Calculated properties

## Mg3Ag2Al7 (R-3m), neutral Mg vacancy (20-fold site), 48-atom cell
DFT-LDA results
DOS near EF (about ±0.4 eV): 0.344 states/eV per atom

## LaPtGa3 (Fmm2)
MS0 results
DOS near EF (about ±0.4 eV): 0.445 states/eV per atom

## CaYPt2 (P4/mmm), V(Ca)⁰, supercell of 32 atoms
HSE06 hybrid DFT results
DOS near EF (about ±0.4 eV): 0.336 states/eV per atom

## inverse trirutile WV2O6, Ir(V), on 1 of 8 sublattice sites
GGA-PBEsol results
DOS near EF (about ±0.4 eV): 0.504 states/eV per atom
degree of spin polarisation around EF: 41.90 %
cell spin magnetic moment: 10.96 μB
largest single-site spin moment (m_max): 1.272 μB

## Nb2Pt9Au (P4/mmm), V(Nb)⁰, supercell of 24 atoms
GGA-PBEsol results
DOS near EF (about ±0.4 eV): 0.764 states/eV per atom

## ordered Hf0.625Zr0.375C (P3m1), V(Zr)⁰ (site 2 of 3), supercell of 48 atoms
HSE06 hybrid DFT results
DOS near EF (about ±0.4 eV): 0.201 states/eV per atom

## TiTaV2O6 (R3)
mTASK results
remark: doubtful
DOS near EF (about ±0.4 eV): 0.071 states/eV per atom
degree of spin polarisation around EF: -82.71 %
largest single-site spin moment (m_max): 2.652 μB

## Ta3Co4Ge2Si2 (Immm)
GGA-PBEsol results
DOS near EF (about ±0.4 eV): 0.530 states/eV per atom

## ZrPtSe2Te2 (P-3m1)
HSE06+D3(BJ) results
DOS near EF (about ±0.4 eV): 0.209 states/eV per atom

## PdCr2Te4 (I4_1/amd), Pd(Te)⁰, supercell of 28 atoms
mTASK results
DOS near EF (about ±0.4 eV): 0.486 states/eV per atom
degree of spin polarisation around EF: -15.99 %
cell spin magnetic moment: 25.21 μB
largest single-site spin moment (m_max): 3.765 μB

## Mg2PdGa3 (P6_3/mmc), Cd(Ga), on 1 of 18 sublattice sites
optPBE-vdW results
DOS near EF (about ±0.4 eV): 0.289 states/eV per atom

## Mg14YSc (P4/mmm), neutral H interstitial, 64-atom cell
HISS results
DOS near EF (about ±0.4 eV): 0.406 states/eV per atom

## Ni4AuS8 (F-43m), Fe substituting for Au, 1 in 4
HISS results
DOS near EF (about ±0.4 eV): 0.281 states/eV per atom

## L12 TiIr3, Mo(Ir), on 1 of 24 sublattice sites
PBEsol+SOC results
DOS near EF (about ±0.4 eV): 0.744 states/eV per atom

## NiAs-type titanium monosulphide, Ru(Ti), on 1 of 18 sublattice sites
r2SCAN+SOC results
DOS near EF (about ±0.4 eV): 0.665 states/eV per atom

## Ta3Ru (Pm-3n)
BLYP results
DOS near EF (about ±0.4 eV): 0.658 states/eV per atom

## FePt3 (P6_3/mmc), H(i)⁰, supercell of 24 atoms
HISS results
DOS near EF (about ±0.4 eV): 0.278 states/eV per atom
degree of spin polarisation around EF: -44.33 %
cell spin magnetic moment: 32.56 μB
largest single-site spin moment (m_max): 3.913 μB

## Ru5Pt7 (Cm), V(Pt)⁰ (site 1 of 7), supercell of 36 atoms
BEEF-vdW results
DOS near EF (about ±0.4 eV): 1.077 states/eV per atom

## Ta2AlC MAX phase (P6_3/mmc), Zr(Ta), 25% Zr substitution
HSE06 hybrid DFT results
DOS near EF (about ±0.4 eV): 0.275 states/eV per atom

## TaNb2WP4 (Pmm2)
HSE06 hybrid DFT results
DOS near EF (about ±0.4 eV): 0.280 states/eV per atom

## TiBiSe2 (P-6m2), V(Bi)⁰, supercell of 36 atoms
GGA-PBEsol results
DOS near EF (about ±0.4 eV): 0.622 states/eV per atom
degree of spin polarisation around EF: 4.98 %
largest single-site spin moment (m_max): 0.303 μB

## Zr2Pt3NiSi4 (P-4m2), neutral Si vacancy (site 2 of 3), 40-atom cell
GGA-PBEsol results
DOS near EF (about ±0.4 eV): 0.491 states/eV per atom

## TaMo3CN3 (P3m1), V(C)⁰, supercell of 32 atoms
GGA-PBEsol results
DOS near EF (about ±0.4 eV): 0.418 states/eV per atom

## Ti4CrGa3 (I4/mmm), vanadium substitutional on titanium, on 1 of 16 sublattice sites
r2SCAN meta-GGA results
DOS near EF (about ±0.4 eV): 0.669 states/eV per atom